Calculated properties

Compound; Case; Method; Remark; Result
amorphous SiO2 surface with 4.1 OH groups per nm²; "band of the O-H stretch of hydrogen-bonded OH bonded to Si (the 3rd highest in wavenumber of 3 such; one mode per cell) at the reacting site before the step O-H* + HfCl4 → O-HfCl3* + HCl, simulation cell of 1.5 nm²"; DFT (PBEsol); "not checked against measurements; one small patch, and a learned potential made the glass; rough, from few k-points"; IIR per cell (in-plane, x + y) 2700 km/mol
Cu/Ir(110) (single adatom); -; r2SCAN+rVV10; "this method missed its lab check on barriers; the program warned about an electronic state; the slab's magnetism may be an artefact"; "Ea for hopping along the fast-diffusion direction 0.654 eV; hopping diffusion barrier along the second easiest direction 1.261 eV; energy barrier for the exchange mechanism with a surface atom 1.310 eV"